When the reaction (CH3)2NNH2* → N(CH3)2* + NH2* on Mo(110) precovered with 4.5 N(CH3)2 per nm² (1.12 nm² of surface per periodic cell) is calculated with harmonic transition-state theory on RPBE//rev-vdW-DF2 (remark: the layer rearranges into a higher form than its reference, and a lower one may exist; any barrier to entering the layer is left out; only an estimate, as no saddle converged; may be too fast, as any rise to the separated fragments isn't counted), the log10 of the reaction probability per collision from the gas (300 °C, if the layer doesn't block it) is -17.1.

We ran harmonic transition-state theory on r²SCAN+rVV10//rev-vdW-DF2 on the decomposition of surface-bound CH₃CH₂OH to surface-bound CH₂CH₂OH and H on Ru(0001) with 2.9 coadsorbed CH₂CHCH₂ per nm² (1.02 nm² of surface per periodic cell) (remark: the same calculation in rev-vdW-DF2 missed its lab check on clean surfaces' barriers; any barrier to entering the layer is left out) and found that its log10 of the reaction probability per collision from the gas (300 °C, if the layer doesn't block it) is -4.1.

When the elementary step N₂H₄* → NH₂NH* + H* on Rh(111) precovered with 1.9 cyclopentadienyl groups per nm² (1.57 nm² of surface per periodic cell) is calculated with harmonic transition-state theory on r²SCAN+rVV10//rev-vdW-DF2 (remark: the same calculation in rev-vdW-DF2 missed its lab check on clean surfaces' barriers; any barrier to entering the layer is left out; the slab's lower magnetic state isn't used), the log10 of the reaction probability per collision from the gas (300 °C, if the layer doesn't block it) is 0.0.

We ran harmonic transition-state theory on rev-vdW-DF2 on the dissociation of Ir(acac)3* into Ir(acac)2* and acac* on Ir(211) with 5.5 preadsorbed H atoms per nm² (1.82 nm² cell, acac: acetylacetonate) (remark: this method missed its lab check on clean surfaces' barriers; any barrier to entering the layer is left out; DFT didn't follow the whole path; may be too fast, as any rise to the separated fragments isn't counted) and found that its log10 of the reaction probability per collision from the gas (300 °C, if the layer doesn't block it) is -0.4.